Calculated properties

## TiPt2S3Se3 (space group Cm)
optB88-vdW results
calculated maximum gap around the Fermi energy: 0.503 eV
calculated HOMO-LUMO gap: 0.503 eV

## FeOBr (space group P2/c, No. 13), neutral Fe vacancy, 24-atom supercell
hybrid DFT (HSE06) results
calculated maximum gap around the Fermi energy: 0.836 eV
calculated HOMO-LUMO gap: 0.000 eV
net spin magnetic moment per cell: 2 Bohr magnetons
maximum atom-resolved spin moment: 4.105 Bohr magnetons